First-principles data

HSE06-D3(BJ)//r2SCAN+rVV10 predicts that H2 adsorbed on amorphous SiO2 with 4.1 OH/nm², functionalized by O-H* + MoOF4 → O-MoOF3* + HF (supercell area of 1.45 nm²) (remark: not checked against measurements; one patch of a glass that a learned potential made; the slab has a lower form) has an adsorption energy for molecular (undissociated) adsorption, negative if favourable of -0.12 eV.